DFT results

According to r2SCAN on r2SCAN+rVV10 geometries, a surface Zr atom (bonded to 6 O, and to O of the adsorbate; 1.5 Å below the adsorbate-free surface's top heavy atom) beside the adsorbed product of the step (O)2Zr(C5H5)(NMe2)* + H2O → (O)2Zr(C5H5)(OH)* + HNMe2 (earlier: ZrCp(NMe2)3 binds at O-H and loses NMe2 as HNMe2, then the grafted group loses NMe2 as HNMe2 to another O-H) on hydroxylated m-ZrO2(-111) slab with 4.5 bridge-bonded OH per nm² of surface (at a coverage of 0.75/nm²) (remark: the product may have lower forms) has a Bader charge on Zr in the ground state of 2.67 e and a Bader charge on core-ionised Zr, counting the hole's positive charge of 2.71 e.